crystal & system & functional & remark & result \\
\hline
AlI* -> Al* + I* on Al/Ni-terminated NiAl (110) & - & rev-vdW-DF2 & this method puts whole depositions too far uphill & energy of reaction with all species adsorbed separately 0.50 eV \\
wurtzite ZnO with Si on 4.17% of the cation sites and compensating vacancies on 4.17% of the cation sites & stress-free, one quasi-random Zn44Si2O48 cell & r2SCAN & not checked against measurements & k_t^2 7.4 % \\
gaseous Mn(O2CH) & name: (formato)manganese & ωB97M-V//ωB97X-D3(BJ) & the quintet is spin-contaminated, so the true gap may differ much & spin-state splitting E_el(quintet) − E_el(septet) 0.35 eV \\
(2×2)-O_hcp/Ru(0001) at θ_O = 0.25 & Zr atom (bonded to 4 Cl, and to O and Ru of the surface) of intact adsorbed ZrCl4, θ = 0.99 nm⁻² & PBEsol ΔSCF on r²SCAN+rVV10 geometries & not checked against measurements; less sure for a transition metal in a compound & Zr 3d5/2 BE shift from Zr with 4 bonded Cl neighbors in ZrCl4 vapor (WF of the adsorbate-free surface added) -3.01 eV \\